Simulation summary

Task: estimate the DFT (r2SCAN) result for tetragonal ReAlSi [P4/nmm].
Answer: avg. Bader vol. (Re) 22.7 Å³, avg. Bader vol. (Al) 6.8 Å³ and avg. Bader vol. (Si) 11.0 Å³

Q: What does r²SCAN+U give for tetragonal LiYCoF6 [P4_2nm]?
A: The avg. Bader vol. (Li) is 3.1 Å³, the avg. Bader vol. (Y) is 12.4 Å³, the avg. Bader vol. (Co) is 9.3 Å³ and the avg. Bader vol. (F) is 14.9 Å³.

Task: estimate the r²SCAN+rVV10 result for orthorhombic Cs2MgBr3Cl [Immm].
Answer: avg. Bader vol. (Cs) 37.9 Å³, avg. Bader vol. (Mg) 5.9 Å³, avg. Bader vol. (Br) 40.3 Å³ and avg. Bader vol. (Cl) 30.8 Å³

Q: What does DFT (r2SCAN) give for trigonal ScHf3Al8 [P3m1]?
A: The avg. Bader vol. (Sc) is 12.0 Å³, the avg. Bader vol. (Hf) is 17.9 Å³ and the avg. Bader vol. (Al) is 17.7 Å³.

Task: estimate the DFT (r2SCAN) result for monoclinic Ti4Ta2Ga3C3 [C2/c].
Answer: avg. Bader vol. (Ti) 9.5 Å³, avg. Bader vol. (Ta) 14.1 Å³, avg. Bader vol. (Ga) 20.6 Å³ and avg. Bader vol. (C) 12.3 Å³

Q: What does r²SCAN+rVV10 give for trigonal ZnIn2Se4 [P3m1]?
A: The avg. Bader vol. (Zn) is 14.8 Å³, the avg. Bader vol. (In) is 18.9 Å³ and the avg. Bader vol. (Se) is 32.5 Å³.

Q: What does DFT (r2SCAN) give for Mg2VCo5B2 [P4/mbm]?
A: The avg. Bader vol. (Mg) is 4.9 Å³, the avg. Bader vol. (V) is 9.9 Å³, the avg. Bader vol. (Co) is 13.7 Å³ and the avg. Bader vol. (B) is 8.5 Å³.

Task: estimate the DFT (r2SCAN) result for cubic YMgAgZn [F-43m].
Answer: avg. Bader vol. (Y) 16.3 Å³, avg. Bader vol. (Mg) 7.0 Å³, avg. Bader vol. (Ag) 30.8 Å³ and avg. Bader vol. (Zn) 27.3 Å³

Task: estimate the DFT (r2SCAN) result for ScMg2 [C2/m].
Answer: avg. Bader vol. (Sc) 19.6 Å³ and avg. Bader vol. (Mg) 22.7 Å³

Q: What does r²SCAN+U give for cubic K2UPuO6 [Fm-3m]?
A: The avg. Bader vol. (K) is 18.5 Å³, the avg. Bader vol. (U) is 14.1 Å³, the avg. Bader vol. (Pu) is 16.1 Å³ and the avg. Bader vol. (O) is 15.5 Å³.

Q: What does r²SCAN+rVV10 give for rhombohedral InGeSe [R-3m]?
A: The avg. Bader vol. (In) is 22.7 Å³, the avg. Bader vol. (Ge) is 24.6 Å³ and the avg. Bader vol. (Se) is 34.6 Å³.

Task: estimate the r²SCAN+U+rVV10 result for VF3·3H2O [R3m].
Answer: avg. Bader vol. (V) 7.8 Å³, avg. Bader vol. (O) 16.6 Å³, avg. Bader vol. (H) 1.4 Å³ and avg. Bader vol. (F) 15.3 Å³

Task: estimate the DFT (r2SCAN) result for monoclinic Ti2Mo2C3 [C2/m].
Answer: avg. Bader vol. (Ti) 8.5 Å³, avg. Bader vol. (Mo) 14.7 Å³ and avg. Bader vol. (C) 10.9 Å³

Q: What does r²SCAN+rVV10 give for monoclinic Pd2Bi5 [C2/c]?
A: The avg. Bader vol. (Pd) is 20.4 Å³ and the avg. Bader vol. (Bi) is 27.9 Å³.

Q: What does DFT (r2SCAN) give for tetragonal V4Al5 [I4/mmm]?
A: The avg. Bader vol. (V) is 14.2 Å³ and the avg. Bader vol. (Al) is 15.2 Å³.

Q: What does r²SCAN+U give for NiAsO4·H2O [C2/c]?
A: The avg. Bader vol. (Ni) is 7.8 Å³, the avg. Bader vol. (H) is 1.5 Å³, the avg. Bader vol. (As) is 7.5 Å³ and the avg. Bader vol. (O) is 14.2 Å³.

Task: estimate the DFT (r2SCAN) result for K2CdHfS4 [P2/m].
Answer: avg. Bader vol. (K) 20.6 Å³, avg. Bader vol. (Cd) 17.1 Å³, avg. Bader vol. (Hf) 12.6 Å³ and avg. Bader vol. (S) 30.0 Å³

Task: estimate the DFT (r2SCAN) result for Bi2AuO5 [P4/ncc].
Answer: avg. Bader vol. (Bi) 16.2 Å³, avg. Bader vol. (Au) 14.8 Å³ and avg. Bader vol. (O) 12.2 Å³

Task: estimate the DFT (r2SCAN) result for hexagonal Gd3Pt2In3 [P-62m].
Answer: avg. Bader vol. (Gd) 17.8 Å³, avg. Bader vol. (Pt) 27.2 Å³ and avg. Bader vol. (In) 27.7 Å³

Q: What does r²SCAN+rVV10 give for tetragonal RbKCaCl4 [I4mm]?
A: The avg. Bader vol. (Rb) is 29.8 Å³, the avg. Bader vol. (K) is 24.1 Å³, the avg. Bader vol. (Ca) is 12.2 Å³ and the avg. Bader vol. (Cl) is 36.8 Å³.

Task: estimate the r²SCAN+U result for tetragonal In3CrF6 [P4/mnc].
Answer: avg. Bader vol. (In) 26.7 Å³, avg. Bader vol. (Cr) 7.5 Å³ and avg. Bader vol. (F) 14.4 Å³

Q: What does DFT (r2SCAN) give for TaPd4Pt4 [I4/mmm]?
A: The avg. Bader vol. (Ta) is 11.6 Å³, the avg. Bader vol. (Pd) is 14.7 Å³ and the avg. Bader vol. (Pt) is 16.7 Å³.

Q: What does r²SCAN+rVV10 give for orthorhombic CsLiPu2S4 [Cmcm]?
A: The avg. Bader vol. (Cs) is 34.7 Å³, the avg. Bader vol. (Li) is 3.3 Å³, the avg. Bader vol. (Pu) is 21.2 Å³ and the avg. Bader vol. (S) is 31.4 Å³.

Task: estimate the r²SCAN+rVV10 result for cubic Rb2NbCl6 [Fm-3m].
Answer: avg. Bader vol. (Rb) 27.0 Å³, avg. Bader vol. (Nb) 11.9 Å³ and avg. Bader vol. (Cl) 30.0 Å³

Task: estimate the DFT (r2SCAN) result for Hf3ZrZn8 [P3m1].
Answer: avg. Bader vol. (Hf) 17.0 Å³, avg. Bader vol. (Zr) 16.5 Å³ and avg. Bader vol. (Zn) 15.9 Å³

Q: What does DFT (r2SCAN) give for tetragonal PuCo2Si2 [I4/mmm]?
A: The avg. Bader vol. (Pu) is 18.9 Å³, the avg. Bader vol. (Co) is 13.1 Å³ and the avg. Bader vol. (Si) is 14.1 Å³.

Task: estimate the DFT (r2SCAN) result for triclinic Mg5Al [P1].
Answer: avg. Bader vol. (Mg) 12.8 Å³ and avg. Bader vol. (Al) 43.5 Å³

Task: estimate the DFT (r2SCAN) result for rhombohedral MgIn2IrO6 [R3].
Answer: avg. Bader vol. (Mg) 4.7 Å³, avg. Bader vol. (In) 12.1 Å³, avg. Bader vol. (Ir) 12.2 Å³ and avg. Bader vol. (O) 12.5 Å³

Task: estimate the r²SCAN+rVV10 result for InSn2Bi [R3m].
Answer: avg. Bader vol. (In) 27.4 Å³, avg. Bader vol. (Sn) 30.4 Å³ and avg. Bader vol. (Bi) 33.2 Å³

Task: estimate the r²SCAN+rVV10 result for orthorhombic LaRhBi3 [Pbcm].
Answer: avg. Bader vol. (La) 23.6 Å³, avg. Bader vol. (Rh) 19.4 Å³ and avg. Bader vol. (Bi) 30.9 Å³

Task: estimate the r²SCAN+rVV10 result for tetragonal Rb2AsI5 [I4mm].
Answer: avg. Bader vol. (Rb) 31.3 Å³, avg. Bader vol. (As) 21.1 Å³ and avg. Bader vol. (I) 50.6 Å³

Q: What does r²SCAN+rVV10 give for orthorhombic BaS2 [Immm]?
A: The avg. Bader vol. (Ba) is 27.4 Å³ and the avg. Bader vol. (S) is 30.9 Å³.